Computed values

Compound; Space group; System; Theory; Remark; Highest zone-center phonon frequency [cm⁻¹]
HfPdAgAl; F-43m; -; r²SCAN; without LO-TO splitting; 226
KTaP2; I-42d; -; vdW-DF2; without LO-TO splitting; 453
SrGa4Se7; C2/c; -; r²SCAN; without LO-TO splitting; 290
ordered In0.5Al0.25Ga0.25Te; P1; -; GGA-PBEsol; without LO-TO splitting; 308
SnSi3CGe3; Pmm2; -; PET-MAD-S 1.6 (machine-learned potential); without LO-TO splitting; 709
full-Heusler VRu2Si; -; at 7.5 GPa; HSE; "not the ground state; without LO-TO splitting"; 315
Y5SbBi4; Immm; -; r²SCAN; without LO-TO splitting; 163
Mg4RhCd; P4/mmm; -; r²SCAN; without LO-TO splitting; 346
ordered Hg0.25Cd0.75Te; Amm2; on the lattice of HgZn3Te4; LDA+SOC; without LO-TO splitting; 210
Sn2WMoSe8; P3m1; -; r²SCAN+rVV10; without LO-TO splitting; 324
TiMoPtAl5; Pmm2; -; PET-OMat-S (machine-learned potential); without LO-TO splitting; 380
ordered W0.25Mo0.75S2; P-6m2; +3.38% shear strain between [1-100] and [0001]; rVV10; without LO-TO splitting; 446